Simulation summary

r2SCAN meta-GGA run on TiNbV₂N₄ (P3m1) finished: electrical resistivity at 300 K = 41.5 micro-ohm cm
r2SCAN meta-GGA run on Ag₁₀CoNi (I4/mmm) (remark: without LO-TO splitting) finished: highest-frequency Γ mode without LO–TO splitting = 209 cm^-1
DD-r2SCANH run on zinc-blende MgSe, +3% (110) biaxial strain, out-of-plane dimension fixed finished: calculated E_g = 4.07 eV [observed: unstrained MgSe (zinc blende, F-43m): band gap = 4.05 eV (300 K)]
r2SCAN meta-GGA run on HfTiSi (P4/nmm) finished: electrical resistivity at 300 K = 34.0 micro-ohm cm
GFN1-xTB (tight binding) run on fluorite-type CoSi2 (Fm-3m), +2.25% shear strain between [110] and [001] (remark: without LO-TO splitting) finished: highest-frequency Γ mode without LO–TO splitting = 340 cm^-1
HSE06 hybrid DFT run on MgLu₂HfO₆ (R-3) finished: calculated direct band gap = 6.007 eV
PET-MAD-S 1.6 (machine-learned potential) run on ZrGa₇ (Fm-3m) finished: VRH shear modulus G = 29.74 GPa, Young's modulus E in the Hill approximation = 79.64 GPa, elastic stiffness coefficient c11 = 122.6 GPa, elastic stiffness coefficient c12 = 62.33 GPa, elastic stiffness coefficient c44 = 29.48 GPa, ν_VRH = 0.339
DFT (PBEsol) run on PbCd₂ZnSe₄ (Pm) (remark: doubtful) finished: average ε_∞ = 8.691, static refractive index n(0) averaged over directions = 2.948